First-principles data

crystal	symmetry	case	functional	remark	result
lone iridium adatom at a B step on Ir(111) whose edge has silver in every second site	-	-	DFT (PBEsol)	the same calculation in r2SCAN+rVV10 missed its lab check on metal adatoms; the adatom is metastable, as it's lower once it enters or rearranges the surface; the added element's arrangement is assumed	adsorption energy at the step's foot, from the free atom (negative if bound) -7.201 eV
ZnGaInO4	P2/m	H_{i}-O_{i} complex, Ga/Zn order: rows, defect charge: +1, site: O, coordination: 1 × Ga at 1.94 Å, 3 × In at 2.21–2.23 Å	DFT (r2SCAN)	such values missed their lab check	initial-state O 1s binding-energy shift from the perfect crystal (one atom 3.4 Å from the defect's centre) 0.19 eV; initial-state O 1s binding-energy shift from the perfect crystal (one atom 3.5 Å from the defect's centre) 0.80 eV; initial-state O 1s binding-energy shift from the perfect crystal (one atom 4.0 Å from the defect's centre) 0.19 eV; initial-state O 1s binding-energy shift from the perfect crystal (one atom 4.2 Å from the defect's centre) 0.60 eV